Simulation summary

formula; case; theory; remark; d_min(Ar–Zr), q = +4 [Å]
m-ZrO2; interstitial argon atom (Ar_i); DD-RSH-CAM; the guest may have taken a host atom's site; 2.50